At the PBEsol level, a 2D form of Ge2 Mn1 Te4 (remark: doubtful) shows a work function φ of 4.05 eV.